Simulation summary

Compound  Space group  Case  Theory  Result
Ti3Fe4Ga  P4/mmm  +1.5% biaxial strain in the (001) plane  r2SCAN  energy relative to the unstrained cell 6.812 meV/atom; mean in-plane stress, positive in tension 6.247 GPa
Cu2ZnGeSTe3  Amm2  at 3 GPa  PBEsol  volume 23.3 Å³/atom